Computed values

At the r2SCAN level, the point defect Mn<sub>Fe</sub> in Zr<sub>2</sub>FePtSb<sub>2</sub> in I-42d (site fraction 1/4) (remark: doubtful) shows a lattice parameter along the a axis of 6.278 Å, a lattice constant c of 12.42 Å, an average nearest-neighbor distance at the 8-coordinate dopant site of 2.673 Å and a volume change per atom of 1.040 %.
At the WC level, a (010) film of Li2TlCl3 (about 8 Å thick (on the ordered crystal's own axes)) shows a calculated electronic band gap of 3.23 eV.
According to HSE06, a Pb<sub>2</sub>Sn<sub>4</sub>S<sub>3</sub>Se<sub>3</sub>(10-10) slab in P-3m1 (d<sub>slab</sub> = 10.8 Å) has an ionisation energy of 4.85 eV.
According to r2SCAN, the point defect Ir<sub>Sr</sub> (4-fold site) in strontium hafnate in Cmcm (site fraction 1/8) has a calculated widest band gap in the vicinity of the Fermi level of 1.390 eV and a calculated HOMO-LUMO gap of 1.390 eV. Experimentally, undoped SrHfO3 (cubic perovskite, Pm-3m) has a band gap of 6.1 eV.